First-principles data

D03 Fe$_3$Al (111)/cubic SrF$_2$ (111) | r2SCAN+rVV10 with HSE06 band edges (remark: this method failed a lab check: a barrier's change between two metals on one substrate) | electron barrier: 2.23 eV | hole barrier: 6.84 eV
InSe (0001) [P$\bar{6}$m2]/Ruddlesden-Popper Ba$_2$ZrS$_4$ (001) | r2SCAN+rVV10 with HSE06 band edges | valence offset (film less substrate): -0.428 eV | conduction offset (film less substrate): -0.689 eV
Ca (001) on top of C-terminated Ti$_3$AlC (111) (antiperovskite type) | r2SCAN+rVV10 | work of separation: 2.17 J/m² | work of adhesion (at most twice the metal's surface energy): 1.10 J/m² | contact angle: 0 degrees | spacing: 1.63 Å
B2 TbMg (100) on cubic TaN (100) | r2SCAN+rVV10 | work of separation: 2.43 J/m² | shortest distance across: 2.24 Å | contact potential: -0.157 eV
I41/amd Mo2N(001) on Fm-3m LuS(100) | r2SCAN+rVV10 | work of separation: 1.75 J/m² | shortest distance across: 2.32 Å | contact potential: 1.37 eV
Fd-3m Si(100) on Pnma YScO3(100), fit 3 | r2SCAN+rVV10 | work of separation: 1.61 J/m² | shortest distance across: 1.71 Å | interface dipole: 1.91 eV
CsCl-type ThTe (110) on cubic Mo$_3$Si (110) | r2SCAN+rVV10 | work of separation: 3.15 J/m² | shortest distance across: 2.75 Å | contact potential: -1.32 eV
α-Ga$_4$GeO$_8$ [C2/m] | HSE06 with spin-orbit coupling where it matters, at 300 K | density-of-states mass of the electrons in HSE06: 0.29 mₑ
Fd-3m MgSc2S4(110) on Fm-3m LiBr(110), fit 2 | r2SCAN+rVV10 | work of separation: 0.649 J/m² | shortest distance across: 2.45 Å | interface dipole: -0.0224 eV
2D heterostructure GaGeTe/WSeTe | r2SCAN+rVV10 | binding energy: 14.8 meV/Å² | spacing: 3.97 Å | interface dipole: 0.0158 eV
Im-3m Na(100) on Fd-3m ScNi2(111), fit 3 | r2SCAN+rVV10 | work of separation: 1.38 J/m² | shortest distance across: 2.56 Å | contact potential: -2.11 eV
2D heterostructure WSe$_2$/Mo$_{0.25}$W$_{0.75}$S$_2$ | r2SCAN+rVV10 with HSE06 band edges | electron barrier from the lower sheet into the upper: 0.394 eV